Relaxed structures from a DFT study of an O vacancy near the interface of amorphous ZrO2 on amorphous SiO2

They can include metastable forms and reference structures, such as a clean host or a free molecule. Learned potentials proposed many of the starting structures, and made any amorphous part.

A periodic cell (O149Si35Zr40, charge -1, net moment 1 μB), relaxed in HSE06:
224
Lattice="11 0 0 0 11 0 0 0 24.5741" pbc="T T T"
O 7.015 3.687 0.115
Zr 8.03 7.356 0.143
Si 7.986 2.385 0.239
Zr 3.277 10.821 0.271
O 0.754 8.765 0.493
O 1.159 3.28 0.558
Zr 4.263 7.702 0.819
O 7.029 1.266 0.978
O 9.287 2.82 1.135
Zr 10.612 4.624 1.188
O 6.18 8.015 1.209
Zr 10.816 10.374 1.286
O 1.615 0.315 1.383
O 8.991 8.726 1.423
O 8.695 5.866 1.538
Zr 7.254 10.09 1.513
O 3.339 9.264 1.943
O 9.042 0.146 2.024
O 3.988 0.93 1.972
Zr 2.258 2.172 2.091
O 0.631 5.92 2.314
O 3.453 6.713 2.445
O 4.216 3.423 2.576
Zr 5.667 1.976 2.77
O 0.193 1.586 3.039
O 7.388 3.046 3.04
O 0.207 9.125 2.985
O 5.834 10.801 2.977
Zr 9.261 1.906 3.15
Zr 7.894 5.012 3.224
Zr 1.686 7.693 3.225
O 9.822 4.169 3.278
O 7.526 9.131 3.338
O 1.622 3.585 3.443
Zr 9.355 8.309 3.437
Zr 3.699 10.488 3.542
Zr 3.982 5.118 3.704
O 5.976 5.534 3.706
O 2.567 1.069 4.007
O 8.193 0.604 4.419
Zr 0.393 5.062 4.365
O 8.351 6.677 4.389
O 10.935 7.153 4.468
O 2.221 6.032 4.636
O 2.726 8.791 4.554
O 5.385 1.707 4.711
Zr 6.687 10.119 4.893
Zr 1.123 2.046 5.027
O 9.976 2.361 5.267
O 4.686 10.183 5.256
O 3.891 3.91 5.4
O 9.269 9.107 5.355
O 7.614 4.435 5.527
O 6.169 8.201 5.547
O 0.283 0.207 5.698
Zr 6.55 6.244 5.736
O 4.491 6.319 5.661
O 1.265 3.927 5.874
Zr 9.206 0.401 6.146
O 10.177 5.332 6.081
Zr 4.139 8.393 6.217
Zr 9.831 7.336 6.278
Zr 4.453 2.211 6.41
Zr 9.055 3.668 6.633
O 2.424 1.649 6.705
Zr 2.77 5.174 6.66
O 7.311 10.679 6.761
O 8.066 6.774 7.149
O 0.465 8.083 7.22
Zr 0.885 10.126 7.214
O 8.385 1.865 7.26
O 2.812 9.701 7.422
O 4.886 0.558 7.632
O 3.178 7.022 7.566
O 5.916 2.874 7.694
O 9.876 10.36 7.825
O 3.432 3.696 8.03
O 5.094 8.743 7.996
O 1.254 5.531 8.118
O 0.075 3.034 8.164
O 5.826 5.758 8.221
Zr 6.775 0.972 8.317
Zr 1.866 2.236 8.616
O 8.847 4.255 8.578
O 1 0.395 8.77
Zr 1.668 7.425 8.888
Zr 7.805 6.027 9.054
Zr 4.011 10.348 9.057
Zr 5.13 3.991 9.351
Zr 10.859 4.633 9.362
O 9.8 6.495 9.411
Zr 4.904 7.364 9.431
O 8.441 1.081 9.744
O 3.386 1.296 9.654
O 6.076 10.439 9.709
O 3.19 8.5 9.765
O 0.423 8.916 9.757
Zr 10.161 10.754 9.812
O 6.937 7.591 9.924
O 3.801 5.785 10.064
O 5.997 2.2 10.168
O 6.911 4.601 10.292
O 1.422 3.554 10.441
O 1.091 6.263 10.61
Zr 8.012 2.875 10.68
O 9.076 9.26 10.78
O 9.862 3.704 11.017
Zr 10.426 7.647 11.062
Zr 7.062 9.357 11.1
O 10.887 0.936 11.172
O 4.025 3.64 11.156
O 5.123 8.328 11.438
O 3.89 10.578 11.436
Zr 4.229 1.664 11.549
Zr 2.622 5.071 11.578
Zr 0.278 2.615 12.042
O 8.981 6.623 12.088
O 7.355 10.859 12.308
Si 4.199 9.299 12.364
O 2.401 1.889 12.522
O 7.933 2.384 12.555
O 0.401 7.818 12.748
O 5.499 1.573 13.047
O 7.275 8.196 13.148
Si 7.056 1.168 13.188
O 0.996 4.33 13.182
O 3.488 5.894 13.175
O 2.962 8.687 13.209
Si 8.411 7.057 13.506
O 5.229 9.737 13.575
O 0.318 1.848 13.905
Si 1.857 1.416 14.002
O 2.018 10.85 14.185
Si 0.085 7.591 14.302
Si 6.181 8.662 14.302
O 7.725 5.882 14.372
O 9.628 4.158 14.49
Si 4.323 6.048 14.54
O 9.484 7.814 14.464
Si 0.227 4.558 14.625
O 5.364 7.31 14.575
Si 2.343 9.344 14.568
O 7.502 0.889 14.718
O 5.063 4.621 14.782
O 0.419 6.136 14.88
O 2.762 2.164 15.091
O 0.998 8.644 15.104
Si 8.394 4.778 15.356
O 7.062 9.369 15.459
O 3.402 9.309 15.79
O 7.205 3.821 15.938
O 3.482 6.31 15.92
Si 7.655 10.841 15.916
O 0.675 3.86 16.013
Si 5.588 3.923 16.15
O 4.913 2.479 16.458
O 9.169 10.894 16.508
Si 3.369 2.009 16.575
O 9.1 5.471 16.629
O 3.104 0.521 17.108
O 0.267 1.431 17.063
O 6.738 0.281 17.161
Si 0.862 2.939 17.321
Si 3.354 9.95 17.273
O 5.064 4.843 17.395
Si 4.216 6.235 17.37
O 2.466 2.918 17.567
O 5.344 7.369 17.608
Si 9.989 0.644 17.699
O 4.735 9.849 18.035
Si 8.922 5.716 18.206
O 2.34 9.096 18.196
Si 6.181 10.392 18.369
O 9.134 1.792 18.491
O 3.123 6.524 18.524
O 7.607 6.544 18.468
O 0.138 3.461 18.679
O 7.057 9.062 18.664
O 10.182 6.543 18.751
Si 6.451 7.564 18.773
O 10.393 10.576 18.839
O 8.7 4.323 18.976
Si 9.676 3.095 19.302
Si 2.59 7.886 19.259
O 6.108 0.288 19.677
O 1.225 7.532 19.969
Si 10.675 7.207 20.132
O 5.897 7.23 20.255
O 3.612 8.387 20.424
Si 9.999 10.208 20.381
O 9.922 8.596 20.471
O 8.518 10.762 20.741
Si 7.088 0.468 20.928
O 9.663 2.889 20.918
O 7.224 2.053 21.088
O 10.448 6.144 21.332
Si 4.701 7.557 21.295
O 0.085 10.87 21.367
O 3.96 6.222 21.818
Si 8.366 2.845 21.898
O 7.769 4.301 22.242
O 6.304 10.876 22.199
O 5.361 8.43 22.514
O 1.171 1.748 22.797
Si 0.716 0.097 22.882
O 5.163 4.221 22.934
Si 10.661 6.526 22.902
O 1.079 7.326 22.942
O 2.567 4.115 22.983
Si 3.835 5.154 23.051
Si 6.101 9.688 23.241
O 8.55 2.062 23.317
Si 6.658 4.611 23.39
O 9.434 7.439 23.377
Si 1.427 8.799 23.581
Si 1.979 2.788 23.738
O 6.765 6.143 23.788
O 10.655 5.258 23.918
O 10.554 0.065 24.024
O 3.051 8.842 23.957
O 7.489 9.334 23.998
O 3.856 6.03 24.4
O 3.14 1.947 24.506
O 5.244 10.22 24.522

A periodic cell (O149Si35Zr40, charge -2), relaxed in HSE06:
224
Lattice="11 0 0 0 11 0 0 0 24.5741" pbc="T T T"
O 6.935 3.559 0.131
Zr 3.336 10.902 0.158
Si 7.986 2.332 0.279
Zr 7.885 7.299 0.255
O 1.107 3.378 0.624
Zr 4.188 7.649 0.848
O 7.058 1.184 0.99
O 0.938 8.318 1.047
O 9.259 2.789 1.174
Zr 10.467 4.619 1.213
O 6.109 8.068 1.174
O 1.555 0.299 1.291
O 9.02 8.677 1.438
Zr 10.921 10.185 1.439
Zr 7.348 10.116 1.545
O 8.573 5.812 1.565
O 3.609 9.413 1.745
O 9.199 0.154 1.878
O 3.987 0.948 1.884
Zr 2.285 2.21 2.105
O 0.479 5.912 2.241
O 3.413 6.681 2.429
O 4.243 3.4 2.548
Zr 5.665 1.956 2.784
O 0.263 1.725 3.037
O 7.393 2.987 3.04
O 5.85 10.816 2.953
Zr 9.303 1.922 3.176
Zr 1.534 7.512 3.237
O 0.112 9.302 3.178
O 9.784 4.119 3.309
Zr 7.872 4.955 3.327
O 7.499 9.123 3.322
O 1.819 3.704 3.449
Zr 9.313 8.327 3.546
Zr 3.68 10.451 3.504
Zr 3.949 5.067 3.733
O 5.949 5.487 3.711
O 2.58 1.08 3.951
O 8.244 0.546 4.34
Zr 0.47 5.1 4.308
O 8.31 6.674 4.433
O 2.782 8.807 4.43
O 10.853 7.181 4.509
O 5.417 1.71 4.726
O 2.319 6.069 4.767
Zr 6.664 10.13 4.896
Zr 1.119 2.092 5.015
O 4.675 10.208 5.237
O 9.943 2.297 5.274
O 3.907 3.904 5.417
O 9.173 9.124 5.434
O 7.623 4.42 5.54
O 6.157 8.22 5.513
O 0.291 0.213 5.686
O 4.552 6.321 5.715
Zr 6.561 6.263 5.763
O 1.304 3.846 5.955
Zr 9.205 0.373 6.133
O 10.183 5.307 6.155
Zr 4.113 8.381 6.153
Zr 9.853 7.296 6.316
Zr 4.462 2.215 6.418
Zr 9.092 3.656 6.633
Zr 2.712 5.192 6.641
O 2.452 1.6 6.708
O 7.285 10.709 6.741
O 8.055 6.772 7.184
O 0.479 8.109 7.229
Zr 0.904 10.159 7.207
O 8.4 1.846 7.266
O 2.824 9.702 7.392
O 4.896 0.565 7.633
O 3.167 7.043 7.567
O 5.939 2.874 7.702
O 9.891 10.379 7.83
O 5.093 8.735 7.962
O 3.454 3.668 8.055
O 0.073 3.017 8.218
O 1.252 5.535 8.168
Zr 6.788 0.985 8.316
O 5.831 5.748 8.251
Zr 1.895 2.25 8.579
O 8.844 4.226 8.609
O 1.023 0.394 8.783
Zr 1.678 7.439 8.886
Zr 4.01 10.351 9.023
Zr 7.811 6.011 9.072
Zr 5.132 3.992 9.344
Zr 10.863 4.631 9.386
O 9.796 6.49 9.442
Zr 4.907 7.375 9.401
O 8.452 1.075 9.747
O 3.385 1.284 9.67
O 6.07 10.428 9.693
O 3.202 8.52 9.762
O 0.435 8.926 9.77
Zr 10.18 10.756 9.811
O 6.933 7.581 9.93
O 3.797 5.797 10.058
O 6.009 2.193 10.173
O 6.919 4.597 10.32
O 1.44 3.564 10.47
O 1.103 6.287 10.645
Zr 8.041 2.886 10.654
O 9.083 9.249 10.766
O 9.887 3.699 11.047
Zr 10.46 7.661 11.074
Zr 7.066 9.352 11.066
O 10.896 0.925 11.198
O 4.045 3.642 11.159
Zr 4.263 1.663 11.542
O 5.128 8.337 11.458
O 3.901 10.589 11.489
Zr 2.637 5.074 11.556
Zr 0.31 2.602 12.05
O 9.08 6.588 12.147
O 7.361 10.854 12.272
Si 4.232 9.313 12.402
O 7.96 2.386 12.534
O 2.443 1.896 12.557
O 0.43 7.95 12.76
O 5.531 1.574 13.059
O 7.308 8.158 13.104
Si 7.089 1.167 13.153
O 1.005 4.331 13.197
O 3.502 5.905 13.163
O 3.027 8.704 13.307
Si 8.472 7.072 13.526
O 5.287 9.736 13.605
O 0.353 1.837 13.925
Si 1.898 1.437 14.034
Si 0.124 7.666 14.302
Si 6.238 8.629 14.272
O 2.105 10.882 14.281
O 7.769 5.925 14.422
O 9.642 4.165 14.519
Si 4.331 6.059 14.521
O 9.519 7.878 14.478
Si 0.237 4.601 14.62
O 5.399 7.296 14.577
O 7.604 0.858 14.661
Si 2.417 9.372 14.662
O 5.057 4.627 14.792
O 0.42 6.185 14.836
O 2.767 2.22 15.138
O 1.056 8.666 15.16
Si 8.414 4.792 15.382
O 7.182 9.296 15.403
O 3.474 6.346 15.892
O 3.458 9.346 15.915
Si 7.665 10.803 15.852
O 7.205 3.85 15.96
O 0.697 3.958 16.035
Si 5.588 3.966 16.171
O 4.893 2.545 16.542
Si 3.35 2.058 16.627
O 9.11 10.905 16.601
O 9.132 5.458 16.665
O 6.553 0.192 16.939
O 0.211 1.534 17.019
O 3.074 0.568 17.163
Si 0.834 3.019 17.33
Si 4.191 6.297 17.347
O 5.092 4.941 17.389
Si 3.361 10.007 17.393
O 2.431 2.961 17.617
O 5.25 7.493 17.627
Si 9.986 0.715 17.704
Si 8.873 5.767 18.216
O 2.332 9.114 18.27
O 4.676 10.017 18.302
Si 6.202 10.455 18.312
O 7.52 6.57 18.366
O 9.11 1.843 18.502
O 3.085 6.523 18.502
O 7.036 9.101 18.635
O 0.093 3.519 18.697
O 10.09 6.646 18.776
Si 6.405 7.614 18.758
O 10.544 10.69 18.826
O 8.659 4.392 19.026
Si 9.629 3.151 19.322
Si 2.577 7.865 19.289
O 6.528 0.512 19.444
O 1.224 7.453 19.999
Si 10.653 7.257 20.154
O 5.902 7.254 20.253
Si 10.239 10.306 20.379
O 3.595 8.337 20.463
O 10.026 8.709 20.477
Si 7.293 0.417 20.84
O 8.84 10.988 20.8
O 9.58 2.906 20.931
O 10.341 6.207 21.34
Si 4.688 7.489 21.31
O 0.436 10.842 21.322
O 7.162 1.927 21.352
O 3.953 6.117 21.741
O 6.502 10.359 21.73
Si 8.346 2.808 21.987
O 7.688 4.245 22.306
O 5.303 8.27 22.61
Si 1.262 0.208 22.716
O 2.444 4.118 22.93
Si 10.431 6.506 22.936
O 0.872 1.831 22.989
O 5.063 4.152 22.987
Si 3.749 5.115 23.022
O 0.828 7.352 23.101
Si 6.099 9.629 23.087
O 8.66 2.04 23.393
O 9.195 7.416 23.374
Si 6.56 4.527 23.452
Si 1.841 2.873 23.801
O 0.427 9.967 23.783
O 10.45 5.203 23.878
O 6.651 6.042 23.906
O 2.884 8.819 24
O 5.114 10.536 23.968
Si 1.293 8.538 24.066
O 7.382 9.383 24.055
O 3.704 6.035 24.328
O 3.037 2.025 24.496

A periodic cell (O299Si70Zr80, charge +2), relaxed in HSE06:
449
Lattice="11 11 0 -11 11 0 0 0 24.5741" pbc="T T T"
Zr 3.298 10.822 0.116
O 7.008 14.683 0.101
Zr -2.945 7.353 0.162
Zr -7.678 10.811 0.199
Si -2.879 13.297 0.165
Si 7.954 13.358 0.213
Zr -2.856 18.372 0.204
O 0.708 19.775 0.531
O 1.237 3.237 0.58
O -3.815 12.087 0.621
O 1.342 14.256 0.633
Zr -6.67 7.633 0.916
O 6.975 12.234 0.914
O 1.581 7.671 0.974
Zr 4.515 7.777 1.007
O -1.602 13.764 1.034
O -1.744 2.779 1.123
Zr -0.454 4.524 1.176
O -4.741 8.006 1.241
O 1.662 11.157 1.224
O -9.33 11.277 1.24
Zr -0.342 15.648 1.191
O 6.367 8.02 1.416
O -1.978 8.843 1.361
Zr -0.188 21.45 1.411
Zr -3.778 10.069 1.454
Zr 7.272 10.105 1.546
Zr -0.283 10.592 1.524
O -2.2 16.802 1.51
O -1.966 19.73 1.468
O -2.247 5.956 1.649
O 3.592 9.313 1.808
O 3.941 11.985 1.777
O -7.585 9.268 1.944
O -7.016 11.914 1.897
O 8.976 11.155 2.026
O -2.083 11.205 2.144
Zr 2.162 13.049 2.176
Zr -8.808 13.069 2.151
O 0.692 5.634 2.327
O 3.705 6.653 2.421
O 0.694 16.829 2.352
O 3.472 17.707 2.511
O -6.867 14.386 2.596
O 4.124 14.392 2.633
O 0.129 1.327 2.845
O 0.198 9.07 2.793
O 0.11 12.289 2.781
Zr -5.392 12.978 2.835
Zr 5.62 12.98 2.753
O 5.791 10.813 2.936
O -3.61 13.987 2.888
Zr 1.653 7.52 3.024
O -5.129 10.842 2.957
O 7.347 14.017 3.008
O 0.234 20.128 3.024
Zr -1.751 1.885 3.182
Zr -1.776 12.925 3.227
Zr -3.065 15.987 3.235
O -1.204 4.074 3.272
Zr -3.097 4.98 3.313
O -3.482 9.092 3.305
O -1.175 15.099 3.257
Zr 1.688 18.651 3.308
Zr -1.679 8.233 3.362
O 7.585 9.235 3.41
O 1.483 3.338 3.533
Zr -7.257 10.436 3.544
Zr 3.683 10.413 3.515
O 1.436 14.352 3.525
Zr -1.627 19.334 3.514
O -5.001 5.52 3.743
O -4.965 16.482 3.693
Zr 4.055 5.088 3.761
Zr 4.037 16.116 3.76
O -8.48 11.95 3.977
O 2.498 11.964 3.967
O -0.067 7.075 4.32
O 2.784 8.704 4.319
O -2.639 17.678 4.344
Zr 0.414 4.948 4.371
O -2.642 6.668 4.44
Zr 0.405 15.977 4.418
O 2.252 5.923 4.546
O 8.2 11.618 4.453
O -2.833 11.65 4.48
O -0.05 18.104 4.479
O -8.227 8.754 4.56
O 2.224 16.958 4.645
O -5.669 12.732 4.717
O 5.379 12.66 4.698
Zr -4.261 10.061 4.898
Zr 6.636 10.188 4.919
Zr 1.182 1.957 5.151
O -0.939 2.31 5.248
O -6.251 10.149 5.242
O 4.625 10.173 5.239
Zr 1.194 12.984 5.189
O -0.938 13.323 5.229
O -1.69 9.095 5.256
O -7.09 14.87 5.418
O 3.911 14.88 5.408
O -1.647 20.072 5.423
O -3.325 4.408 5.522
O 6.163 8.211 5.49
O -3.318 15.408 5.451
O -4.796 8.154 5.584
O 4.54 6.278 5.651
Zr -4.4 17.272 5.718
O 4.499 17.298 5.681
Zr -4.431 6.208 5.842
O -10.674 11.136 5.777
O 0.323 11.149 5.766
O 1.304 3.887 5.919
O 1.311 14.902 5.924
O -0.787 5.299 6.055
O -0.803 16.288 6.088
Zr -1.155 7.297 6.198
Zr 4.123 8.358 6.182
Zr -1.76 11.336 6.165
Zr 9.244 11.333 6.169
Zr -6.826 8.383 6.261
Zr -1.107 18.296 6.338
Zr 4.512 13.211 6.444
Zr -6.515 13.22 6.506
Zr -1.881 3.617 6.67
Zr 2.78 5.13 6.679
O 2.485 12.641 6.734
Zr -1.934 14.625 6.654
Zr 2.81 16.157 6.706
O -3.656 10.625 6.767
O 7.325 10.65 6.762
O -8.536 12.626 6.752
O -2.918 17.758 7.131
O -2.869 6.777 7.162
O 0.458 8.007 7.184
O -2.566 12.817 7.25
O 0.525 19.028 7.237
Zr 0.866 10.039 7.306
O 8.428 12.823 7.25
Zr 0.893 21.072 7.336
O -8.158 9.71 7.443
O 2.817 9.701 7.368
O 3.108 7.019 7.469
O -6.066 11.54 7.644
O 4.931 11.54 7.611
O 3.209 18.014 7.588
O -5.016 13.864 7.72
O 5.973 13.866 7.695
O 5.09 8.69 7.945
O -1.153 10.315 7.851
O 9.865 10.341 7.873
O 3.482 3.666 8.032
O -5.874 8.738 8.018
O 3.476 14.673 8.037
O 0.062 3.013 8.146
O 0.073 14.014 8.121
O 1.292 16.498 8.13
O 1.289 5.462 8.153
O -5.119 5.764 8.164
O -5.152 16.752 8.24
Zr -4.18 11.934 8.338
Zr 6.808 11.962 8.34
O -2.154 15.254 8.545
O -2.148 4.246 8.57
Zr 1.864 2.233 8.682
Zr 1.869 13.225 8.671
O -10.01 11.414 8.832
O 0.987 11.395 8.788
Zr 1.679 7.367 8.897
Zr 1.714 18.386 8.937
Zr 4.033 10.327 9.025
Zr -3.159 6.037 9.071
Zr -6.948 10.342 9.091
Zr -3.184 17.027 9.067
Zr -0.142 15.609 9.341
O -1.173 17.489 9.348
Zr -0.144 4.607 9.381
O -1.176 6.461 9.445
Zr 4.93 7.358 9.442
Zr -5.841 14.994 9.38
Zr 5.155 14.984 9.364
Zr -6.066 7.357 9.457
O 3.406 12.264 9.623
O 3.202 8.484 9.714
O 0.436 8.888 9.691
O -4.882 10.43 9.725
O 6.083 10.414 9.689
O -7.589 12.29 9.652
O 0.45 19.91 9.71
O -7.776 8.495 9.783
Zr -0.851 10.761 9.84
O -2.538 12.086 9.761
O 8.451 12.099 9.759
O -4.038 7.587 9.936
O 6.957 7.6 9.915
Zr 10.142 10.787 9.86
O 3.793 5.787 10.032
O 3.821 16.777 10.048
O -4.989 13.195 10.193
O 6.009 13.195 10.16
O -4.084 4.615 10.294
O -4.062 15.603 10.312
O 1.416 3.523 10.438
O 1.416 14.516 10.406
O 1.106 6.247 10.63
O 1.096 17.238 10.618
Zr -3.004 13.86 10.736
Zr 8.004 13.887 10.715
O -1.898 9.262 10.809
O 9.081 9.269 10.78
O -1.142 3.702 11.028
O -1.143 14.693 10.993
Zr -0.578 18.654 11.025
Zr -0.556 7.644 11.079
Zr -3.915 9.345 11.146
Zr 7.065 9.357 11.122
O -6.961 14.645 11.149
O 4.024 14.62 11.125
O -0.128 0.935 11.234
O -0.097 11.917 11.196
O -5.856 8.326 11.443
O 5.121 8.319 11.425
O -7.084 10.579 11.426
O 3.886 10.56 11.406
Zr 4.214 12.641 11.546
Zr 2.625 5.066 11.588
Zr -6.769 12.667 11.572
Zr 2.629 16.048 11.589
Zr 0.266 13.609 12.048
O -2.042 17.648 12.028
Zr 0.269 2.622 12.088
O -2.013 6.649 12.105
O -3.637 10.868 12.325
O 7.355 10.89 12.285
Si -6.795 9.296 12.363
Si 4.195 9.293 12.353
O -8.602 12.924 12.518
O 2.396 12.905 12.507
O -3.064 13.382 12.608
O 7.91 13.412 12.582
O 0.379 18.866 12.7
O 0.412 7.832 12.753
O 5.477 12.573 13.033
O 3.511 5.91 13.136
O 7.268 8.221 13.14
O -5.505 12.573 13.064
O 1.023 15.346 13.123
O 0.992 4.348 13.192
O -3.727 8.208 13.176
O -8.05 8.687 13.177
O 2.963 8.686 13.203
Si -3.951 12.161 13.228
Si 7.035 12.181 13.191
O 3.509 16.881 13.15
Si -2.581 7.074 13.531
O 5.233 9.746 13.55
Si -2.601 18.065 13.46
O -5.775 9.733 13.581
O 0.335 1.857 13.938
O 0.324 12.866 13.905
Si -9.119 12.446 14.012
Si 1.865 12.433 13.997
O -8.922 10.882 14.155
O 2.035 10.867 14.152
Si 0.09 7.615 14.311
Si -4.837 8.657 14.327
Si 6.174 8.679 14.305
O -3.289 16.877 14.302
Si 0.073 18.626 14.256
O -3.262 5.906 14.407
O -1.357 15.184 14.393
O -1.53 18.807 14.426
O -1.372 4.175 14.523
Si 4.327 6.058 14.514
O -1.508 7.847 14.472
Si -8.669 9.361 14.53
Si 4.318 17.037 14.536
Si 0.227 4.582 14.645
O -5.65 7.303 14.581
O 5.364 7.322 14.572
Si 2.344 9.363 14.554
Si 0.237 15.596 14.56
O 7.46 11.905 14.72
O -3.529 11.874 14.76
O -5.932 15.633 14.758
O 5.062 15.617 14.793
O 0.447 17.17 14.802
O 0.422 6.161 14.887
O 0.997 8.678 15.102
O -8.214 13.223 15.078
O 2.764 13.194 15.08
O 0.961 19.701 15.052
Si -2.593 15.786 15.279
Si -2.599 4.804 15.401
O -3.975 9.36 15.503
O 7.036 9.392 15.471
O -7.627 9.294 15.76
O 3.396 9.337 15.782
O 3.441 6.309 15.864
Si 7.608 10.873 15.93
O -3.78 14.857 15.915
O 0.679 14.89 15.94
O 3.434 17.299 15.886
O -3.802 3.869 15.998
O 0.689 3.884 16.027
Si -3.375 10.825 15.958
Si -5.401 14.958 16.136
Si 5.572 14.944 16.182
O -1.851 10.876 16.537
O 9.121 10.947 16.519
O -6.077 13.518 16.474
O 4.884 13.502 16.495
O -1.823 16.483 16.52
Si -7.624 13.044 16.567
Si 3.336 13.039 16.581
O -1.859 5.497 16.661
O -7.924 11.543 17.044
O 0.248 1.461 17.091
O 3.013 11.551 17.093
O 0.212 12.486 17.055
Si -7.701 9.971 17.223
O -4.26 11.28 17.223
O 6.68 11.333 17.162
Si 0.864 2.964 17.336
Si 4.152 6.256 17.323
Si 3.287 9.982 17.259
Si 0.822 13.997 17.265
O -5.93 15.907 17.362
O 5.011 15.871 17.406
Si 4.132 17.242 17.353
O 2.469 2.929 17.579
O -5.776 7.406 17.62
O 5.212 7.455 17.573
O 2.414 13.954 17.559
Si -1.076 11.723 17.682
Si 9.934 11.717 17.696
O -6.327 9.865 17.986
O 4.651 9.919 18.05
Si -2.118 16.827 18.057
O -3.418 17.712 18.126
Si -2.109 5.83 18.213
O -8.72 9.133 18.156
O 2.276 9.101 18.171
O -3.494 6.574 18.352
Si -4.916 10.416 18.396
Si 6.089 10.472 18.37
O -1.986 12.906 18.365
O 9.087 12.901 18.448
O 3.028 6.504 18.463
O 3.005 17.528 18.479
Si 6.408 7.628 18.64
O 0.03 14.582 18.567
O 0.144 3.501 18.695
O 6.967 9.143 18.665
O -0.886 17.6 18.724
O -0.958 6.807 18.774
Si -4.647 7.562 18.763
O -4.075 9.082 18.77
O 10.287 10.645 18.862
O -0.691 10.766 18.94
O -2.445 15.459 18.855
O -2.248 4.466 19.054
Si -1.453 14.234 19.119
Si 2.54 7.877 19.209
Si 2.53 18.915 19.205
Si -1.337 3.171 19.289
O -5.124 11.375 19.67
O 5.97 11.363 19.685
O 1.159 18.627 19.938
O 1.197 7.565 19.998
O 5.96 7.16 20.133
Si -0.373 18.253 20.098
O -5.161 7.138 20.243
Si -0.377 7.368 20.163
O 3.636 8.329 20.337
O -7.421 8.375 20.369
Si 9.827 10.222 20.355
Si -1.226 10.381 20.419
O -1.172 19.612 20.471
O -1.001 8.803 20.619
O -2.78 10.749 20.631
O 8.344 10.74 20.707
O -1.506 14.036 20.749
O -1.386 2.87 20.895
Si -4.157 11.512 20.924
Si 6.947 11.494 20.937
Si 4.755 7.498 21.147
O 7.133 13.067 21.138
O -3.942 13.088 21.19
O -0.671 6.253 21.311
Si -6.352 7.542 21.255
O -0.518 17.165 21.305
O 10.825 10.917 21.424
O 4.035 6.118 21.645
O -0.507 11.323 21.552
Si -2.755 13.986 21.744
Si -2.673 2.846 21.879
O 3.885 17.254 21.858
O -3.226 4.317 22.232
O 6.205 10.845 22.219
O -4.854 10.918 22.237
O -3.392 15.372 22.242
O 5.389 8.322 22.418
O -5.685 8.439 22.454
O 0.957 1.899 22.799
O 1.033 18.536 22.831
Si -0.413 6.431 22.897
Si -10.615 11.365 22.858
Si -0.565 12.162 22.918
O 0.536 13.336 22.884
O 5.172 15.249 22.913
Si -0.289 17.564 22.86
O 2.494 4.173 22.984
Si 3.707 5.253 22.965
O 1.099 7.055 22.952
O 2.565 15.153 22.994
O -9.319 10.314 23.143
O -2.119 13.098 23.102
Si 3.847 16.172 23.07
Si 6.106 9.579 23.182
Si -4.931 9.652 23.213
O 8.542 13.058 23.295
O -5.977 15.378 23.291
O -1.576 18.38 23.346
Si -4.332 4.619 23.378
O -1.451 7.478 23.494
Si -4.4 15.652 23.509
Si 1.96 2.795 23.712
Si 1.869 13.86 23.67
O -4.19 6.148 23.798
O 2.778 9.045 23.757
O 2.876 12.596 23.824
Si 1.545 19.732 23.761
O -0.483 5.13 23.873
O -3.525 9.279 23.909
O -0.155 16.338 23.925
O 7.478 9.258 23.979
O 3.408 6.491 24.084
Si 2.082 7.621 24.05
O -7.868 8.678 24.099
O 10.432 11.104 24.108
O -4.301 17.139 24.054
O -0.613 11.225 24.187
O -7.857 12.793 24.181
O 5.194 9.965 24.486
O 3.903 16.986 24.458
O -5.737 10.15 24.556
O -3.882 14.549 24.57
